compound & symmetry & system & theory & remark & surface formation energy [J/m2] \\
\hline
KLiHgF$_6$ & P312, trigonal & (11-20) facet, 8.1 Å thick & PET-MAD-S 1.6 (machine-learned potential) & - & 0.4 \\
MnAl$_5$ & P-62m, hexagonal & (10-10) facet, 4.0 Å thick & r²SCAN+SOC & - & 1.1 \\
Rh2Zn & I4/mmm & (001) surface, 5.5 Å film & PBEsol & - & 3.0 \\
LaNi$_2$BiAs & P4/nmm, tetragonal & (100) facet, 6.6 Å thick & PBEsol & doubtful: the cells may differ in a second way, such as a distortion that only some of them made, so their differences needn't come from the stated change & 1.0 \\
Ba2Se3 & P-1 & (010) surface, 19.6 Å film & r2SCAN & - & 0.5 \\
NiSeS & P2$_1$3, cubic & (001) facet, 11.3 Å thick & HISS & doubtful: it includes the strain energy of another functional's geometry & -0.6 \\
Nb$_5$Al$_3$ & I4/mcm, tetragonal & (101) facet, 9.1 Å thick & vdW-DF3-opt2 & doubtful: it includes the strain energy of another functional's geometry & 2.3 \\
ScHf2Zr3N6 & C2/m & (010) surface, 9.6 Å film & HISS & doubtful: it includes the strain energy of another functional's geometry & 3.2 \\
purple plague (AuAl$_2$) & - & (311) facet, 16.3 Å thick & PBEsol+D3 & doubtful: it includes the strain energy of another functional's geometry & 1.9 \\
LaAgSeTe & R-3m, rhombohedral & (11-20) facet, 7.1 Å thick & PBEsol & - & 0.5 \\
Sr$_3$Cu$_2$O$_5$ & Immm, orthorhombic & (010) facet, 3.9 Å thick & MACE-MPA-0 (machine-learned potential) & - & 0.9 \\
Pb$_4$SnSe$_2$Te$_3$ & Imm2, orthorhombic & (010) facet, 12.6 Å thick & HSE12s & doubtful: it includes the strain energy of another functional's geometry & 0.1 \\